Computed values

## LaCuTeS (P21/c)
r²SCAN results
average Bader volume of La: 21.3 Å³
average Bader volume of Cu: 14.6 Å³
average Bader volume of Te: 33.9 Å³
average Bader volume of S: 25.3 Å³

## trigonal HgAsO₃ (P-31m, No. 162)
r²SCAN results
average Bader volume of Hg: 29.4 Å³
average Bader volume of As: 5.9 Å³
average Bader volume of O: 13.0 Å³

## triclinic C₂₂H₂₂Cl₂S₂ (P-1, No. 2)
r2SCAN+rVV10 results
average Bader volume of C: 9.4 Å³
average Bader volume of H: 6.6 Å³
average Bader volume of S: 23.5 Å³
average Bader volume of Cl: 29.6 Å³

## tetragonal La₃Zn₂ (I4/mmm, No. 139)
r²SCAN results
average Bader volume of La: 29.0 Å³
average Bader volume of Zn: 28.1 Å³